First-principles data

r2SCAN+rVV10 predicts that a vacuum-separated ZrO<sub>2</sub> (111) slab containing 5 cation planes and constructed from the non-centrosymmetric orthorhombic structure (space group Pca2_1) (polar axis along c, 1×2 cell, OH⁻ added to the positive face and H⁺ to the negative face, 3 of each per 92 Å² cell) (remark: the same calculation in HSE06 missed its lab check; sensitive to the arrangement of H; the k-mesh can miss a band edge) has an E<sub>vac</sub> − E<sub>VBM</sub>(bulk) at the positive polar surface of 6.56 eV and an ionization energy from the bulk VBM at the negative polar surface of 5.90 eV. r2SCAN+rVV10 predicts that a free-standing (112) film of 8 cation layers cut from tetragonal (P42/nmc) HfO2 (indexed on a 3.6 × 3.6 × 5.2 Å cell, 2×1 cell, bare) (remark: not checked against measurements; it may have no barrier to the lower form; only metastable; the k-mesh can miss a band edge) has an ionization energy averaged over both surfaces of 6.42 eV, an electron affinity χ (two-surface average) of 2.15 eV and a calculated E<sub>gap</sub> (counting any surface states) of 4.27 eV. one-shot HSE06 on r2SCAN+rVV10 orbitals and geometries gives a freestanding (100)-oriented monoclinic Hf<sub>0.5</sub>Zr<sub>0.5</sub>O<sub>2</sub> (P21/c) thin film with a thickness of 6 cation layers (1×2 slab model, Hf and Zr on alternating atomic planes, nothing adsorbed) (remark: not checked against measurements; the k-mesh can miss a band edge) an ionization energy averaged over both surfaces of 8.27 eV, an electron affinity χ (two-surface average) of 3.10 eV and a calculated E<sub>gap</sub> (counting any surface states) of 5.17 eV.